First-principles data

ordered In0.25Al0.25Ga0.5P0.75As0.25 (space group Pm) by GFN1-xTB (tight binding) => bulk modulus 69 GPa
ordered AlP0.25As0.25Sb0.5 (space group R3m), Al(Sb)⁰ (site 2 of 2), 32-atom cell by GGA-PBEsol (remark: doubtful) => total spin magnetic moment of the cell 0.032 μ_B
NaBa3Ta2O9 (space group P-3m1) by OFR2 => density of electronic states g(E) within roughly 0.4 eV on either side of the Fermi level 0.645 states/eV per atom
CdZn2S3 (space group Cc), (010) facet, 5.9 Å film by GGA-PBEsol => CBM depth below vacuum 3.74 eV
chalcopyrite ZnSnSb2, Li(Zn), 1 in 8 by r²SCAN => lattice parameter a 6.298 Å, c-axis lattice parameter 12.73 Å, avg. dopant–NN distance (4 neighbors) 2.645 Å, relative change in volume per atom -0.081 %
Sr5Ca (space group Pmmn), Zr(Ca), 1 in 4 by GGA-PBEsol => largest local magnetic moment (spin contribution) 2.168 μ_B
La5Ru3Al2 (space group I2_13), v(La)⁰ (16-fold site), 40-atom cell by r²SCAN => calculated highest occupied to lowest unoccupied eigenvalue gap 0.000 eV
ordered Sn0.125Ge0.625Si0.25 (space group Amm2), C(Si), 1 in 8 by GGA-PBEsol => ΔE_sub 2.21 eV